First-principles data

Task: estimate the r2SCAN+U+rVV10 shifted to the HSE06 gap result for CsCdCrCl6 [P312].
Answer: n⊥c (λ = 589 nm) 1.76 and refractive index nc at 589 nm 1.74

Q: What does r2SCAN+rVV10 shifted to the HSE06 gap give for Ag2LiBr2Cl [Cmc21, orthorhombic]?
A: The RI at 589 nm (along a) is 1.89, the b-axis refractive index at 589 nm is 1.90 and the refractive index nc at 589 nm is 1.90.

Task: estimate the r2SCAN shifted to the HSE06 gap result for PdLa2O4 [P4/ncc, tetragonal].
Answer: n⊥c (λ = 589 nm) 2.24 and refractive index nc at 589 nm 2.18

Task: estimate the r2SCAN+rVV10 shifted to the HSE06 gap result for PbPaUS6 [P-31c].
Answer: n⊥c (λ = 589 nm) 3.31 and refractive index nc at 589 nm 3.34

Task: estimate the r2SCAN+U+rVV10 shifted to the HSE06 gap result for Mn(H2SO4)2(HSO4)2 [P21/c].
Answer: index of refraction at 589 nm for light polarized 47° from the c-axis 1.55, b-axis refractive index at 589 nm 1.59 and RI at 589 nm (vibration direction 32° from a) 1.61

Q: What does r2SCAN shifted to the HSE06 gap give for phosphorus oxynitride [Cc, monoclinic]?
A: The RI at 589 nm (vibration direction 11° from a) is 1.73, the b-axis refractive index at 589 nm is 1.77 and the index of refraction at 589 nm for light polarized 48° from the c-axis is 1.86.

Q: What does r2SCAN+rVV10 shifted to the HSE06 gap give for titanium trisulfide [P21/m, monoclinic]?
A: The b-axis refractive index at 589 nm is 2.59, the refractive index at 589 nm nearly normal to the ab plane is 3.35 and the RI at 589 nm (vibration direction 3° from a) is 3.52.

Q: What does r2SCAN+rVV10 shifted to the HSE06 gap give for Rb5Te3 [I4/m, tetragonal]?
A: The n⊥c (λ = 589 nm) is 2.09 and the refractive index nc at 589 nm is 2.35.

Task: estimate the r2SCAN shifted to the HSE06 gap result for YAsO3 [P21/m, monoclinic].
Answer: index of refraction at 589 nm for light polarized 6° from the c-axis 2.14, b-axis refractive index at 589 nm 2.17 and refractive index at 589 nm for light polarized almost perpendicular to the bc plane 2.21

Task: estimate the r2SCAN+rVV10 shifted to the HSE06 gap result for C15H16N2O6 [P21, monoclinic].
Answer: RI at 589 nm (vibration direction 35° from a) 1.60, b-axis refractive index at 589 nm 1.71 and index of refraction at 589 nm for light polarized 38° from the c-axis 1.75

Task: estimate the r2SCAN+rVV10 shifted to the HSE06 gap result for C7H8CuN4S2 [P-1, triclinic].
Answer: RI at 589 nm (vibration direction 31° from a) 1.81, refractive index at 589 nm for light polarized at 60° to b 2.27 and index of refraction at 589 nm for light polarized 34° from the c-axis 2.65

Q: What does r2SCAN+rVV10 shifted to the HSE06 gap give for C3H9IN6O [P-1]?
A: The RI at 589 nm (vibration direction 61° from a) is 1.59, the refractive index at 589 nm for light polarized at 26° to b is 1.90 and the index of refraction at 589 nm for light polarized 35° from the c-axis is 1.93.